monoclinic HfO2, H_i–H_i complex, net spin moment: 1 μB for charge +1, 0 μB for charge 0, metastable defect configuration for charge 0 by HISS (remark: one charge is never the lowest (negative U); a lower electronic state was found; such barriers missed their lab check, and real ones can be far lower) -> classical electron-capture energy barrier from the crossing of the configuration-coordinate curves, initial charge +1 0.05 eV, E_b (Marcus), electron capture, q = +1 0.06 eV